Simulation summary

antiperovskite La3PbC; DFT-PBE; electronic density of states near the Fermi level (within about 0.2 eV): 0.526 states/eV per atom; shear modulus (VRH average): 40.15 GPa; VRH-averaged elastic modulus E: 98.48 GPa; single-crystal elastic constant C11: 124.4 GPa; single-crystal elastic constant C12: 27.82 GPa; single-crystal elastic constant C44: 35.47 GPa
Cd2 Cl1 Sb1 (R-3m, No. 166); DFT-PBE; electronic density of states near the Fermi level (within about 0.2 eV): 0.277 states/eV per atom; average v_F: 6.792 10⁵ m/s
PtAu intermetallic (P4/mmm, No. 123), (110) in-plane biaxial strain of -0.5%; PBEsol+SOC; electronic density of states near the Fermi level (within about 0.2 eV): 0.736 states/eV per atom; average v_F: 5.100 10⁵ m/s
cubic SrVO3; DFT-PBEsol; electronic density of states near the Fermi level (within about 0.2 eV): 0.315 states/eV per atom; spin polarisation near the Fermi level: 10.38 %
Pd2SeTe (P-6m2), +2% biaxial strain in the (11-20) plane; WC; electronic density of states near the Fermi level (within about 0.2 eV): 0.530 states/eV per atom
TaZrSe3Te (P3m1); MS2; electronic density of states near the Fermi level (within about 0.2 eV): 0.597 states/eV per atom
beta-Ti; DFT-PBE; electronic density of states near the Fermi level (within about 0.2 eV): 2.318 states/eV per atom; average v_F: 2.946 10⁵ m/s
Ni3Fe3Sn2 intermetallic (P-6m2, No. 187); DFT-PBEsol; electronic density of states near the Fermi level (within about 0.2 eV): 0.841 states/eV per atom; spin polarisation near the Fermi level: -43.44 %; highest spin magnetic moment among all atomic sites: 2.197 μ_B